DFT results

Task: estimate the HSE06 on r2SCAN geometries result for an O atom (neighbours Zn at 1.98 Å (which has 4 O), Zn at 2.00 Å (4 O), Zn at 2.06 Å (4 O), In at 2.17 Å (5 O); 2.73 Å from the defect) at an O vacancy (charge 0; the missing O was bonded to 3 In; nearest metals In at 1.8 Å, In at 1.9 Å, In at 2.7 Å, Zn at 3.0 Å and Zn at 3.3 Å) in amorphous In-Zn oxide (In:Zn = 1:1) (remark: such values missed their lab check; a learned potential made the glass).
Answer: ¹⁷O quadrupole coupling C_Q (eQV_zz/h) -2.24 MHz and asymmetry η_Q of the quadrupole coupling tensor 0.67

Q: What does HSE06 on r2SCAN geometries give for an O atom (bonded to 1 Ga and 3 Zn; 3.13 Å from the defect) at an O vacancy (charge +2; the missing O was bonded to 1 In, 1 Ga and 2 Zn; nearest metals In at 2.4 Å, Zn at 2.5 Å, Zn at 2.8 Å, Ga at 3.0 Å and Ga at 3.3 Å) in amorphous In-Ga-Zn oxide (In:Ga:Zn = 1:3:2) (remark: such values missed their lab check; a learned potential made the glass)?
A: The ¹⁷O quadrupole coupling C_Q (eQV_zz/h) is -3.09 MHz.

Task: estimate the HSE06 on r2SCAN geometries result for an O atom (bonded to 1 In, 1 Ga and 2 Zn; 3.01 Å from the defect) at an O vacancy holding one H (charge -1; as H on metal; the missing O was bonded to 1 In, 1 Ga and 1 Zn; nearest metals Ga at 1.8 Å, Zn at 2.1 Å, In at 2.6 Å, Zn at 2.7 Å and Zn at 3.3 Å) in amorphous InGaZnO4 (remark: such values missed their lab check; a learned potential made the glass; it may ionize in a larger cell; metals trap two of the electrons, and in HSE06 such forms are almost never as stable as charge +1; includes a lasting rearrangement of the glass).
Answer: ¹⁷O quadrupole coupling C_Q (eQV_zz/h) -2.76 MHz

Q: What does r²SCAN give for an O atom (bonded to 3 In and 1 Zn at 2.05 to 2.21 Å) in amorphous InGaZnO_x (In/Ga/Zn molar ratio 4/2/3) (defect-free, melt-quenched sample 1) (remark: such values missed their lab check; a learned potential made the glass)?
A: The ¹⁷O quadrupole coupling C_Q (eQV_zz/h) is 2.02 MHz and the asymmetry η_Q of the quadrupole coupling tensor is 0.15.

Task: estimate the r²SCAN result for an O atom (bonded to 2 In and 1 Zn; 3.55 Å from the defect) at interstitial H (charge -1; as a hydroxyl; nearest metals Ga at 2.4 Å, Zn at 2.6 Å, In at 2.7 Å, Ga at 2.8 Å and In at 2.9 Å) in amorphous In-Ga-Zn oxide (In:Ga:Zn = 3:2:1) (remark: such values missed their lab check; a learned potential made the glass; it may ionize in a larger cell; metals trap two of the electrons, and in HSE06 such forms are almost never as stable as charge +1).
Answer: ¹⁷O quadrupole coupling C_Q (eQV_zz/h) 5.62 MHz and asymmetry η_Q of the quadrupole coupling tensor 0.54

Q: What does LAK on r2SCAN geometries give for an O atom (bonded to 4 In; 2.60 Å from the defect) at interstitial H (charge -1; as H on metal; nearest metals In at 1.8 Å, In at 1.8 Å, In at 3.2 Å, In at 3.3 Å and In at 3.5 Å) in amorphous In-Ga-Zn oxide (In:Ga:Zn = 10:1:1) (remark: such values missed their lab check; a learned potential made the glass; usually not the lowest form at this charge; includes a lasting rearrangement of the glass)?
A: The ¹⁷O quadrupole coupling C_Q (eQV_zz/h) is 2.50 MHz.

Task: estimate the LAK on r2SCAN geometries result for an O atom (bonded to 1 In and 3 Zn at 1.89 to 2.23 Å) in amorphous InGaZnO_x (In/Ga/Zn molar ratio 2/1/3) (defect-free, melt-quenched sample 1) (remark: such values missed their lab check; a learned potential made the glass).
Answer: ¹⁷O quadrupole coupling C_Q (eQV_zz/h) -2.65 MHz

Q: What does HSE06 on r2SCAN geometries give for an O atom (bonded to 2 Ga and 1 Zn; 3.31 Å from the defect) at an O vacancy holding two H (charge 0; as two H on metals; the missing O was bonded to 3 Ga; nearest metals Ga at 1.9 Å, Ga at 2.0 Å, Ga at 2.4 Å, Ga at 3.3 Å and Ga at 3.4 Å) in amorphous Ga-Zn oxide (Ga:Zn = 2:1) (remark: such values missed their lab check; a learned potential made the glass; the sign means little, as η is near 1)?
A: The ¹⁷O quadrupole coupling C_Q (eQV_zz/h) is 3.99 MHz.

Task: estimate the LAK on r2SCAN geometries result for an O atom (bonded to 1 In, 1 Ga and 1 Zn; 2.96 Å from the defect) at interstitial H (charge -1; as H on metal; nearest metals Zn at 1.6 Å, In at 1.8 Å, In at 3.2 Å, In at 3.4 Å and Ga at 3.5 Å) in amorphous InGaZnO_x (In/Ga/Zn molar ratio 2/1/1) (remark: such values missed their lab check; a learned potential made the glass; usually not the lowest form at this charge; includes a lasting rearrangement of the glass).
Answer: ¹⁷O quadrupole coupling C_Q (eQV_zz/h) 4.84 MHz

Task: estimate the r²SCAN result for an O atom (bonded to 2 Ga and 1 Zn; 2.68 Å from the defect) at an O vacancy holding one H (charge +1; as H on metal; the missing O was bonded to 1 In and 2 Ga; nearest metals Zn at 2.0 Å, In at 2.3 Å, Ga at 2.7 Å, Ga at 3.1 Å and Ga at 3.4 Å) in amorphous In-Ga-Zn oxide (In:Ga:Zn = 1:4:1) (remark: such values missed their lab check; a learned potential made the glass; includes a lasting rearrangement of the glass).
Answer: ¹⁷O quadrupole coupling C_Q (eQV_zz/h) 6.25 MHz and asymmetry η_Q of the quadrupole coupling tensor 0.60

Q: What does LAK on r2SCAN geometries give for an O atom (bonded to 3 In and 1 Ga at 1.88 to 2.31 Å) in non-crystalline In-Ga oxide of metal composition In:Ga = 3:1 (defect-free, melt-quenched sample 4) (remark: such values missed their lab check; a learned potential made the glass)?
A: The ¹⁷O quadrupole coupling C_Q (eQV_zz/h) is 2.50 MHz.

Q: What does r²SCAN give for an O atom (bonded to 1 Ga and 3 Zn; 3.77 Å from the defect) at an O vacancy holding two H (charge +2; as one H on metal and a hydroxyl; the missing O was bonded to 1 Ga and 3 Zn; nearest metals Ga at 1.7 Å, Zn at 2.0 Å, Zn at 2.1 Å, Zn at 2.4 Å and Ga at 3.3 Å) in amorphous InGaZnO_x (In/Ga/Zn molar ratio 1/3/6) (remark: such values missed their lab check; a learned potential made the glass; includes a lasting rearrangement of the glass)?
A: The ¹⁷O quadrupole coupling C_Q (eQV_zz/h) is 4.29 MHz and the asymmetry η_Q of the quadrupole coupling tensor is 0.51.

Q: What does LAK on r2SCAN geometries give for an O atom (bonded to 3 In and 1 Zn; 2.87 Å from the defect) at an O vacancy holding one H (charge +1; as H on metal; the missing O was bonded to 2 In and 2 Zn; nearest metals Zn at 1.9 Å, In at 2.1 Å, In at 2.3 Å, Zn at 2.9 Å and Zn at 3.5 Å) in non-crystalline In-Zn oxide of metal composition In:Zn = 1:2 (remark: such values missed their lab check; a learned potential made the glass; the sign means little, as η is near 1)?
A: The ¹⁷O quadrupole coupling C_Q (eQV_zz/h) is 2.23 MHz.

Task: estimate the HSE06 on r2SCAN geometries result for an O atom (bonded to 1 In and 3 Zn at 1.95 to 2.12 Å) in amorphous InGaZnO_x (In/Ga/Zn molar ratio 1/1/4) (defect-free, melt-quenched sample 3) (remark: such values missed their lab check; a learned potential made the glass).
Answer: ¹⁷O quadrupole coupling C_Q (eQV_zz/h) 1.57 MHz

Q: What does r²SCAN give for an O atom (bonded to 1 Ga and 3 Zn; 2.49 Å from the defect) at interstitial H (charge -1; as a hydroxyl; nearest metals Ga at 2.3 Å, Zn at 2.3 Å, Zn at 2.4 Å, Zn at 2.6 Å and Zn at 2.7 Å) in non-crystalline Ga-Zn oxide of metal composition Ga:Zn = 1:2 (remark: such values missed their lab check; a learned potential made the glass; metals trap two of the electrons, and in HSE06 such forms are almost never as stable as charge +1; includes a lasting rearrangement of the glass)?
A: The ¹⁷O quadrupole coupling C_Q (eQV_zz/h) is -2.54 MHz and the asymmetry η_Q of the quadrupole coupling tensor is 0.50.

Task: estimate the HSE06 on r2SCAN geometries result for an O atom (bonded to 1 In and 3 Zn; 2.47 Å from the defect) at interstitial H (charge -1; as H on metal; nearest metals Zn at 1.6 Å, Zn at 1.8 Å, Zn at 1.8 Å, Zn at 2.5 Å and Zn at 3.3 Å) in non-crystalline In-Zn oxide of metal composition In:Zn = 1:3 (remark: such values missed their lab check; a learned potential made the glass; usually not the lowest form at this charge).
Answer: ¹⁷O quadrupole coupling C_Q (eQV_zz/h) 1.87 MHz

Q: What does LAK on r2SCAN geometries give for an O atom (bonded to 3 In; to 3 In and 1 Ga without the defect; 3.67 Å from the defect) at interstitial H (charge -1; as a hydroxyl; nearest metals In at 2.5 Å, Zn at 2.6 Å, In at 2.7 Å, In at 2.7 Å and In at 3.0 Å) in amorphous InGaZnO_x (In/Ga/Zn molar ratio 4/1/1) (remark: such values missed their lab check; a learned potential made the glass; it may ionize in a larger cell; metals trap two of the electrons, and in HSE06 such forms are almost never as stable as charge +1)?
A: The ¹⁷O quadrupole coupling C_Q (eQV_zz/h) is 4.77 MHz.

Task: estimate the HSE06 on r2SCAN geometries result for an O atom (bonded to 3 Ga at 1.85 to 1.99 Å) (the higher in coupling of 2 such) in Ga₂O₃ in the amorphous phase (defect-free, melt-quenched sample 3) (remark: such values missed their lab check; a learned potential made the glass).
Answer: ¹⁷O quadrupole coupling C_Q (eQV_zz/h) 4.89 MHz

Task: estimate the HSE06 on r2SCAN geometries result for an O atom (bonded to 1 In and 2 Ga; to 1 In and 3 Ga without the defect; 3.13 Å from the defect) at interstitial H (charge +1; as a hydroxyl; nearest metals In at 2.7 Å, Ga at 2.9 Å, In at 2.9 Å, Ga at 3.2 Å and Ga at 3.3 Å) in amorphous In-Ga-Zn oxide (In:Ga:Zn = 1:2:1) (remark: such values missed their lab check; a learned potential made the glass; includes a lasting rearrangement of the glass).
Answer: ¹⁷O quadrupole coupling C_Q (eQV_zz/h) 5.31 MHz

Task: estimate the r²SCAN result for an O atom (bonded to 2 In and 1 Ga; 3.65 Å from the defect) at an O vacancy (charge 0; the missing O was bonded to 2 In and 1 Ga; nearest metals In at 1.8 Å, In at 2.3 Å, Ga at 3.0 Å, Ga at 3.1 Å and Ga at 3.3 Å) in non-crystalline In-Ga oxide of metal composition In:Ga = 1:1 (remark: such values missed their lab check; a learned potential made the glass).
Answer: ¹⁷O quadrupole coupling C_Q (eQV_zz/h) 5.94 MHz and asymmetry η_Q of the quadrupole coupling tensor 0.45

Q: What does HSE06 on r2SCAN geometries give for an O atom (bonded to 1 In, 1 Ga and 2 Zn at 1.92 to 2.18 Å) in amorphous InGaZnO_x (In/Ga/Zn molar ratio 5/1/6) (defect-free, melt-quenched sample 3) (remark: such values missed their lab check; a learned potential made the glass)?
A: The ¹⁷O quadrupole coupling C_Q (eQV_zz/h) is 1.19 MHz.

Q: What does HSE06 on r2SCAN geometries give for an O atom (bonded to 2 In and 2 Zn at 1.98 to 2.24 Å) in non-crystalline In-Zn oxide of metal composition In:Zn = 1:5 (defect-free, melt-quenched sample 1) (remark: such values missed their lab check; a learned potential made the glass)?
A: The ¹⁷O quadrupole coupling C_Q (eQV_zz/h) is -3.58 MHz.

Q: What does r²SCAN give for an O atom (bonded to 4 In; 3.43 Å from the defect) at an O vacancy (charge 0; the missing O was bonded to 3 In; nearest metals In at 1.7 Å, In at 2.1 Å, In at 2.3 Å, In at 3.3 Å and In at 4.0 Å) in In₂O₃ in the amorphous phase (remark: such values missed their lab check; a learned potential made the glass; the structure isn't a minimum in HSE06; it may ionize in a larger cell; the sign means little, as η is near 1)?
A: The ¹⁷O quadrupole coupling C_Q (eQV_zz/h) is 1.09 MHz and the asymmetry η_Q of the quadrupole coupling tensor is 0.97.

Q: What does r²SCAN give for an O atom (bonded to 2 In and 2 Zn; 2.59 Å from the defect) at an O vacancy holding one H (charge +1; as H on metal; the missing O was bonded to 2 In and 2 Zn; nearest metals Zn at 1.8 Å, In at 2.1 Å, In at 2.3 Å, Zn at 2.5 Å and In at 3.1 Å) in amorphous In-Ga-Zn oxide (In:Ga:Zn = 1:1:2) (remark: such values missed their lab check; a learned potential made the glass)?
A: The ¹⁷O quadrupole coupling C_Q (eQV_zz/h) is 1.62 MHz and the asymmetry η_Q of the quadrupole coupling tensor is 0.36.

Q: What does HSE06 on r2SCAN geometries give for an O atom (bonded to 2 In and 1 Zn; 2.79 Å from the defect) at interstitial H (charge -1; as H on metal; nearest metals Zn at 1.6 Å, Zn at 1.7 Å, In at 2.6 Å, In at 2.7 Å and In at 3.5 Å) in amorphous InGaZnO_x (In/Ga/Zn molar ratio 3/1/1) (remark: such values missed their lab check; a learned potential made the glass; usually not the lowest form at this charge; includes a lasting rearrangement of the glass)?
A: The ¹⁷O quadrupole coupling C_Q (eQV_zz/h) is 6.30 MHz.

Q: What does HSE06 on r2SCAN geometries give for an O atom (bonded to 3 In; to 3 In and 1 Zn without the defect; 3.31 Å from the defect) at interstitial H (charge -1; as a hydroxyl; nearest metals Zn at 2.5 Å, In at 2.7 Å, Zn at 2.7 Å, In at 3.0 Å and Ga at 3.1 Å) in amorphous InGaZnO_x (In/Ga/Zn molar ratio 2/2/1) (remark: such values missed their lab check; a learned potential made the glass; metals trap two of the electrons, and in HSE06 such forms are almost never as stable as charge +1)?
A: The ¹⁷O quadrupole coupling C_Q (eQV_zz/h) is 5.02 MHz.